Computed values

At the rev-vdW-DF2 level, CCHCHC adsorbed on Pt(111) shows a net Bader charge on the adsorbate of -0.35 e, a work function change on adsorption (one adsorbate per 1.29 nm²) of -0.59 eV and a highest harmonic wavenumber of the adsorbate of 3082 cm-1. According to rev-vdW-DF2, O adatom on Ru(0001) precovered with 11.8 F atoms per nm² (supercell area of 1.02 nm²) has a net Bader charge on the adsorbate of -0.78 e, a work function change on adsorption of 0.14 eV and a highest harmonic wavenumber of the adsorbate of 511 cm-1. At the rev-vdW-DF2 level, HCOOH adsorbed on PF3-precovered Rh(111) with 3.0 PF3 per nm² (supercell area of 1.01 nm²) shows a net Bader charge on the adsorbate of 0.01 e, a work function change on adsorption of -0.47 eV and a highest harmonic wavenumber of the adsorbate of 3017 cm-1. According to r²SCAN+rVV10, Ru(EtCp)2 adsorbed on bare Pd(111) (coverage 0.95 per nm², intact) (remark: partly dissociated, with a bond stretched by over 18%) has a net Bader charge on the adsorbate of 0.22 e and a work function change on adsorption of -1.79 eV.